Simulation summary

| crystal | symmetry | system | theory | electronic density of states near the Fermi level (within about 0.4 eV) [states/eV per atom] |
|---|---|---|---|---|
| MoNbTe₄ | P-6m2, no. 187 | neutral vacancy on the Nb sublattice, 24-atom cell | PBEsol | 0.353 |